[DFT (PBEsol)] monoclinic CaO4Rb2Th (space group No. 10), biaxial ε∥ = +3.6%, (010) plane: energy relative to the unstrained cell = 18.99 meV/atom, mean in-plane stress, positive in tension = 4.418 GPa
[HSE06+D3(BJ)] orthorhombic AgF4Rh (space group No. 65): formation energy = -1.5 eV/atom
[PET-MAD-S 1.6 (machine-learned potential)] tetragonal Ca2H4Pd (space group No. 139): elastic constant C44 = 23.14 GPa, Poisson's ratio (Hill average) = 0.239, longitudinal speed of sound in a polycrystal = 4.853 km/s, transverse speed of sound in a polycrystal = 2.843 km/s, elastic Debye temperature = 405.7 K
[DFT (r2SCAN)] rock-salt FNa (space group No. 225), biaxial ε∥ = -3%, (111) plane: lattice constant a = 4.526 Å, density = 3.014 g/cm³, mean distance to the nearest neighbour = 2.263 Å, shortest distance from F to its first shell of neighbours = 2.263 Å, longest distance from F to its first shell of neighbours = 2.263 Å, strain normal to the (111) plane = 2.220 %; vs lab value: unstrained FNa (Fm-3m): density 2.79 g/cm³ (293 K); unstrained FNa (rock salt, Fm-3m): a = 4.615 Å (X-ray diffraction)